First-principles data

formula, space group, case, measured, functional, remark, result
monoclinic MnMo3Si8, "C2/m, no. 12", H interstitial, -, r2SCAN, -, binding energy of an extra hydrogen atom to the host lattice -1.35 eV; relaxation volume of one H interstitial 5.1 Å^3; change in the cell's net magnetic moment due to a single hydrogen interstitial 0.20 Bohr magnetons
cubic BaHfKNbO6, "F-43m, no. 216", "ion: H, by: interstitial, directions: 3", -, "a search for hops corrected in HSE06 (with a learned potential, which alone relaxed some or all structures)", -, HSE06 hydrogen interstitial migration energy for three-dimensional diffusion 0.59 eV
rhombohedral Ge4SSe3, "R-3m, no. 166", -, -, r2SCAN+rVV10, -, total magnetic moment per atom 0.0 μB/atom
monoclinic NiPdSi2, "P2_1/m, no. 11", -, -, r2SCAN, -, ΔE_f -0.5 eV atom⁻¹
orthorhombic SnZr2, "Pnma, no. 62", spin-restricted, -, r2SCAN, -, ΔE_f -0.5 eV atom⁻¹
rhombohedral AgI12NaSc6, "R-3, no. 148", -, -, r2SCAN+rVV10, -, average volume per atom 33 Å^3/atom
cubic InRu2Ta, "Fm-3m, no. 225", -, -, r2SCAN+rVV10, -, bulk modulus 249 GPa
inverse spinel Cd2SnO4, Imma, -, -, r2SCAN, no self-trapped carrier was found, E_ST (electron) 0.00 eV
Ti9N7, C2/m, -, -, r2SCAN, -, average volume per atom 11 Å^3/atom
NaLiZnGa2Te5, P212121, -, -, HSE06, -, theoretical bandgap energy 1.9 eV
hcp Ir, -, -, "Ir (Fm-3m): Young's modulus = 517 GPa; Ir (fcc, Fm-3m): shear modulus = 210 GPa", r2SCAN, -, G 155 GPa; Young's modulus E 410 GPa
Mg3Ni(O2)4, R-3, -, -, r2SCAN+U, -, mass per unit volume 3.85 g/cm³; decomposition energy (negative if stable) 73 meV atom⁻¹